Calculated properties

r2SCAN+rVV10 gives one CO2 molecule in amorphous TiSi₂O₆ network (remark: not checked against measurements; a learned potential made the glass; for the intact gas, which may also react with the glass; in some cells counted from a lower form of the glass) a barrier to permeation (highest point of the easiest path through the glass, relative to the free gas, median over 5 cells) of 0.81 eV, a barrier to permeation with zero-point energy (highest point of the easiest path through the glass, relative to the free gas, median over 5 cells) of 0.86 eV, a barrier to diffusion (highest point of the easiest path through the glass, relative to the lowest site, median over 5 cells) of 1.42 eV and a barrier to diffusion with zero-point energy (highest point of the easiest path through the glass, relative to the lowest site, median over 5 cells) of 1.45 eV.
r2SCAN on r2SCAN+rVV10 geometries predicts that one triplet O2 molecule in amorphous GeS₂ network (remark: not checked against measurements; a learned potential made the glass; the search can miss sites where the gas takes an electron or reacts; in some cells one of the path's saddles is unconfirmed, so the barrier may be too low, or the top is approximate, as no saddle converged) has a barrier to permeation (highest point of the easiest path through the glass, relative to the free gas, median over 5 cells) of 0.51 eV and a barrier to diffusion (highest point of the easiest path through the glass, relative to the lowest site, median over 5 cells) of 0.51 eV.
r2SCAN+rVV10 predicts that one N2 molecule in amorphous Na₂Si₂O₅ network (at one cell's bottleneck, in a ring of 2 Na, 3 Si and 5 O atoms, centred 1.27 Å from the nearest atom of the undisturbed glass, closest contact N to Na 2.46 Å) (remark: not checked against measurements; a learned potential made the glass; bonds of the glass change; a lower path may be missing) has a barrier to permeation (highest point of the easiest path through the glass, relative to the free gas) of 1.45 eV, a barrier to diffusion (highest point of the easiest path through the glass, relative to the lowest site) of 1.28 eV and a zero-point correction to the barrier to permeation of 0.06 eV.
rev-vdW-DF2 on r2SCAN+rVV10 geometries predicts that one He atom in amorphous As₂Se₃ network (remark: not checked against measurements; a learned potential made the glass; in some cells a lower path may be missing, or the top is approximate, as no saddle converged) has a barrier to permeation (highest point of the easiest path through the glass, relative to the free gas, median over 5 cells) of 0.48 eV and a barrier to diffusion (highest point of the easiest path through the glass, relative to the lowest site, median over 5 cells) of 0.45 eV.
rev-vdW-DF2 on r2SCAN+rVV10 geometries gives one Ne atom in amorphous Ga2O3 (at one cell's bottleneck, in a ring of 4 Ga and 4 O atoms, centred 1.59 Å from the nearest atom of the undisturbed glass, closest contact Ne to O 2.20 Å) (remark: not checked against measurements; a learned potential made the glass) a barrier to permeation (highest point of the easiest path through the glass, relative to the free gas) of 2.46 eV and a barrier to diffusion (highest point of the easiest path through the glass, relative to the lowest site) of 2.19 eV.